{"formula": "Mg₈Au₃Bi₂", "sg": "No. 65", "case": "(010) slab, film thickness 7.3 Å", "xc": "PBEsol", "density of states N(E) averaged over approximately E_F ± 0.2 eV [states/eV per atom]": 0.479}
{"formula": "Z phase (NbCrN)", "xc": "vdW-DF-cx", "density of states N(E) averaged over approximately E_F ± 0.2 eV [states/eV per atom]": 0.385}
{"formula": "TaSn₂PtSe₈", "sg": "No. 6", "case": "2D form, 1 layer thick", "xc": "r²SCAN+rVV10", "density of states N(E) averaged over approximately E_F ± 0.2 eV [states/eV per atom]": 0.251}
{"formula": "TiTaMo4", "sg": "Cmmm", "case": "(100) surface, 4.4 Å film", "xc": "r²SCAN+SOC", "density of states N(E) averaged over approximately E_F ± 0.2 eV [states/eV per atom]": 1.474}
{"formula": "RhInBi", "sg": "F-43m", "xc": "HSE06", "density of states N(E) averaged over approximately E_F ± 0.2 eV [states/eV per atom]": 0.351, "Fermi-surface average of v_F [10⁵ m/s]": 9.147}
{"formula": "Ba₃Pd₃Cu", "case": "(001) slab, around 15 Å in thickness, indices relative to the ordered structure's axes, outermost Pd exchanged for Zn", "xc": "PBEsol", "density of states N(E) averaged over approximately E_F ± 0.2 eV [states/eV per atom]": 0.648}
{"formula": "CdSn₄Te₅", "sg": "No. 87", "case": "(100) slab, film thickness 4.9 Å", "xc": "r²SCAN", "density of states N(E) averaged over approximately E_F ± 0.2 eV [states/eV per atom]": 0.299}
{"formula": "GeSi6C", "sg": "R3m", "case": "(11-20) surface, 9.2 Å film", "xc": "r²SCAN", "density of states N(E) averaged over approximately E_F ± 0.2 eV [states/eV per atom]": 0.228}
{"formula": "TiSn₂S₂Se₄", "sg": "No. 12", "case": "2D form, 1 layer thick", "xc": "LDA", "density of states N(E) averaged over approximately E_F ± 0.2 eV [states/eV per atom]": 0.206}
{"formula": "NbRhPtCu", "sg": "I-4m2", "xc": "vdW-DF3-opt1", "density of states N(E) averaged over approximately E_F ± 0.2 eV [states/eV per atom]": 0.426, "Fermi-surface average of v_F [10⁵ m/s]": 5.575}
{"formula": "Co₃Ge₂", "sg": "No. 166", "xc": "LDA+SOC", "density of states N(E) averaged over approximately E_F ± 0.2 eV [states/eV per atom]": 1.188, "max. atomic spin moment m_s [μB]": 0.175, "largest absolute orbital contribution to an atom's magnetic moment [μB]": 0.006}
{"formula": "FePt2Ni", "case": "(100) film, about 9 Å thick, with Ru for the outermost Fe", "xc": "r²SCAN", "density of states N(E) averaged over approximately E_F ± 0.2 eV [states/eV per atom]": 0.840, "spin polarisation in the vicinity of the Fermi level [%]": -51.80, "max. atomic spin moment m_s [μB]": 3.416}